thermal ALD of MoSi2 on Si-terminated hexagonal MoSi2(10-11) from MoO2Br2, then SiHCl3, then H2, doses: 10 Pa for 2 s then 100 Pa for 10 s then 100 Pa for 10 s, with 5 s purges / a mean-field microkinetic model on r2SCAN+rVV10//rev-vdW-DF2 (worse than guessing on published processes) (remark: this model missed its lab check; some by-products' volatility is assumed; saturation is unsure, as dense layers rebuild the surface; no growth of MoSi2, with solid SiO2 favoured; that may be false, as this functional puts deposition too far uphill) / net growth per cycle (GPC) of Mo at 100 °C: 0.00 atoms/nm² / net growth per cycle (GPC) of Si at 100 °C: 0.00 atoms/nm² / net growth per cycle (GPC) of Mo at 200 °C: 0.00 atoms/nm² / net growth per cycle (GPC) of Si at 200 °C: 0.00 atoms/nm² / net growth per cycle (GPC) of Mo at 400 °C: 0.00 atoms/nm² / net growth per cycle (GPC) of Si at 400 °C: 0.00 atoms/nm²
thermally activated (plasma-free) ALD of Mo₅Si₃ on Mo₅Si₃(110) with Si termination, half-cycles in the order MoBr₄, SiH₃CH₃, doses: 10 Pa for 2 s then 100 Pa for 10 s, with 5 s purges / a mean-field microkinetic model on rev-vdW-DF2 (worse than guessing on published processes) (remark: this model missed its lab check; growth from the precursor alone may be false; some by-products' volatility is assumed; saturation is unsure, as dense layers rebuild the surface; no growth of Mo5Si3, with solid C favoured; that may be false, as this functional puts deposition too far uphill) / net growth per cycle (GPC) of Mo at 400 °C: 0.00 atoms/nm² / net growth per cycle (GPC) of Si at 400 °C: 0.00 atoms/nm²
thermal ALD of Mo onto the Mo(110) surface, MoCp2Cl2 pulse then H₂O pulse, doses: 10 Pa for 2 s then 100 Pa for 10 s, with 5 s purges / a mean-field microkinetic model on optB88-vdW//rev-vdW-DF2 (worse than guessing on published processes) (remark: this model missed its lab check; the precursor already loosens a ligand as it lands; the model has no sink for the precursor's carbon, so any that stays limits growth; saturation is unsure, as dense layers rebuild the surface; no growth of Mo, with solid MoO2 favoured; that may be false, as this functional puts deposition too far uphill) / net growth per cycle (GPC) of Mo at 400 °C: 0.00 atoms/nm²
Mo(C₆H₆)₂/(CH₃)₃CNH₂ thermal ALD of Mo₂N on Mo/N-terminated β-Mo₂N(001), doses: 10 Pa for 2 s then 100 Pa for 10 s, with 5 s purges / a mean-field microkinetic model on r2SCAN+rVV10//rev-vdW-DF2 (worse than guessing on published processes) (remark: this model missed its lab check; the model lacks some of a nitride's states, so a lack of growth may be false; the model has no sink for the precursor's carbon, so any that stays limits growth; no growth of Mo2N, with solid C favoured; that may be false, as this functional puts deposition too far uphill) / net growth per cycle (GPC) of Mo at 300 °C: 0.00 atoms/nm² / net growth per cycle (GPC) of N at 300 °C: 0.00 atoms/nm² / net growth per cycle (GPC) of Mo at 400 °C: 0.00 atoms/nm² / net growth per cycle (GPC) of N at 400 °C: 0.00 atoms/nm²
three-pulse thermal ALD process for Mo₃Si with Mo(C₆H₆)₂ first, Si₂Cl₆ second and H₂ third on Si-terminated Mo₃Si(110), doses: 10 Pa for 2 s then 100 Pa for 10 s then 100 Pa for 10 s, with 5 s purges / a mean-field microkinetic model on r2SCAN+rVV10//rev-vdW-DF2 (worse than guessing on published processes) (remark: this model missed its lab check; the model has no sink for the precursor's carbon, so any that stays limits growth; some by-products' volatility is assumed; no growth of Mo3Si; that may be false, as this functional puts deposition too far uphill; the lack of growth may be false, as a ligand can't leave in the model) / net growth per cycle (GPC) of Mo at 100 °C: 0.00 atoms/nm² / net growth per cycle (GPC) of Si at 100 °C: 0.00 atoms/nm²